Computed values

Task: estimate the r2SCAN+U+rVV10 result for Sr2MnBr6 in P21/c, No. 14.
Answer: nearest-neighbour Mn–Br distance 2.64 Å and nearest-neighbour Sr–Br distance 3.05 Å